First-principles data

Compound  Case  Theory  Remark  Log10 of the rate constant of the reaction from the adsorbed state in s⁻¹ (250 °C)
amorphous SiO$_2$ with a methylated surface, used as a model of SiOCH, having 2.8 Si-CH$_3$ and 1.4 OH per square nanometer  reaction O-H* + RuCpEt(CO)2 → O-Ru(C5H5)(CO)2* + C2H6 (RuCpEt(CO)2 = dicarbonyl(cyclopentadienyl)(ethyl)ruthenium) at a full inhibitor layer of (dimethylamino)trimethylsilane (bound by SiMe3(NMe2) + H* → SiC3H9* + C2H7N; 0.7 per nm²), surface cell area 1.45 nm², p = 10 Pa  transition-state theory on HSE06-D3(BJ)//r²SCAN+rVV10  not checked against measurements; a higher saddle may lie on the way; an unconfirmed saddle; one patch of a glass that a learned potential made; the slab may have a lower form; with estimated vibrations  -15.2